formula & symmetry & method & result \\
\hline
LiAu2ZnAl & P3m1 & DFT (r2SCAN) & resistivity from phonons at 300 K (in the basal plane) 11.97 μΩ cm; resistivity from phonons at 300 K (along c) 9.047 μΩ cm; electron-phonon coupling constant λ 0.517; electrons' mean free path at 300 K 10.44 nm \\
TiNb₆Ga & #38 & DFT (r2SCAN) & electron-phonon coupling constant λ 1.096; electrons' mean free path at 300 K 1.946 nm \\
TlGaSSe & #186 & r²SCAN+D3(BJ) & lowest optical phonon at the zone centre (negative if imaginary) 16.83 cm⁻¹ \\
Nb₄InSiC₂ & #187 & DFT (PBEsol) & bulk modulus 192 GPa \\